| Compound | System | Functional | Remark | Transition-state energy relative to the separately adsorbed reactants [eV] |
|---|---|---|---|---|
| the reaction CCHCH2CC* + O* → CCHCHCC* + OH* on Ru(0001) | - | RPBE//rev-vdW-DF2 | - | 1.64 |
| the reaction Co(tmeda)Cl* + Al(CH3)2Cl2* → Co(tmeda)(CH3)Cl* + Al(CH3)Cl2* on Al/Co-terminated CoAl(110) | tmeda: tetramethylethylenediamine | optB88-vdW//rev-vdW-DF2 | the same calculation in rev-vdW-DF2 missed its lab check; a bond is so stretched that an adsorbate may be little more than its pieces; a pose with a barely broken bond is lower; the barrier may be far too high, as the path may not begin at the reactant's lowest pose; only an estimate, as no saddle converged | 2.80 |
| H2O* + I* → HI* + OH* on Al-terminated θ-CuAl2(001) | - | rev-vdW-DF2 | this method missed its lab check | 0.71 |
| CH* + O* → OH* + C* on the Rh(211) surface | - | RPBE//rev-vdW-DF2 | - | 1.10 |
| step in which adsorbed CHCHCHCHCHO and adsorbed O react to give adsorbed CHCHCCHCHO and adsorbed OH on Cu(111) | - | optB88-vdW//rev-vdW-DF2 | the same calculation in rev-vdW-DF2 missed its lab check | 0.82 |
| the reaction CCHCHCCCH2CC* + O* → CCHCHCCCHCC* + OH* on Ir(211) | - | optB88-vdW//rev-vdW-DF2 | the same calculation in rev-vdW-DF2 missed its lab check | 1.89 |
| the reaction HCOOH* + Br* → HCOO* + HBr* on Mo(321) | - | r2SCAN+rVV10//rev-vdW-DF2 | the same calculation in rev-vdW-DF2 missed its lab check | 1.65 |
| reaction Rh(acac)* + H* → Rh* + Hacac* on Si-terminated MnP-type RhSi(011) (axes b < a < c) | Hacac: acetylacetone (enol), acac: acetylacetonate | r2SCAN+rVV10//rev-vdW-DF2 | the same calculation in rev-vdW-DF2 missed its lab check; the saddle is only one stage's, and another may be higher; the barrier may be far too high, as the path may not begin at the reactant's lowest pose; DFT didn't follow the whole path | 1.93 |
| formation of Ta(CH3)2Cl2* and CH4* from Ta(CH3)3Cl2* and H* on the nitrogen-terminated (10-11) facet of ε-TaN | - | optB88-vdW//rev-vdW-DF2 | the same calculation in rev-vdW-DF2 missed its lab check; a lower path, on which other bonds change too, may exist; a much lower path may exist | 1.80 |
| the reaction H2O* + O* → 2 OH* on Si-terminated TaSi2(10-12) | - | rev-vdW-DF2 | this method missed its lab check; the surface itself rearranges | 0.13 |
| step in which adsorbed CH3CH(CH3)NC(CH3)(O)NCH(CH3)CH3 and adsorbed O react to give adsorbed CH3CH(CH3)NC(CH3)(O)NC(CH3)CH3 and adsorbed OH on Co(0001) | - | optB88-vdW//rev-vdW-DF2 | the same calculation in rev-vdW-DF2 missed its lab check | 1.42 |
| step in which adsorbed CHCHCHC and adsorbed O react to give adsorbed CCHCHC and adsorbed OH on Ni(111) | - | optB88-vdW//rev-vdW-DF2 | the same calculation in rev-vdW-DF2 missed its lab check | 1.41 |
| Ta(CH3)2* + H* → Ta(CH3)* + CH4* on Al-terminated Al3Ta(110) | - | optB88-vdW//rev-vdW-DF2 | the same calculation in rev-vdW-DF2 missed its lab check; a lower minimum lies just before the saddle | 0.81 |
| the reaction NbCl5* + SiCl3* → NbCl4* + SiCl4* on Si-terminated NbSi2(10-12) | - | r2SCAN+rVV10//rev-vdW-DF2 | the same calculation in rev-vdW-DF2 missed its lab check; the surface itself rearranges; a much lower path may exist; further bonds break past the saddle | 1.18 |
| the reaction MoCl5* + H* → MoCl4* + HCl* on Mo/N-terminated β-Mo2N(001) | - | rev-vdW-DF2 | this method missed its lab check; only an estimate, as no saddle converged; further bonds break past the saddle | 1.72 |
| Ir(CH3)(CO)3* + H* -> Ir(CO)3* + CH4* on Al/Ir-terminated IrAl (110) | - | optB88-vdW//rev-vdW-DF2 | the same calculation in rev-vdW-DF2 missed its lab check | 1.01 |